Calculated properties

## orthorhombic HfGeSi2O8 (Cmm2)
PBEsol results
bulk modulus B: 248 GPa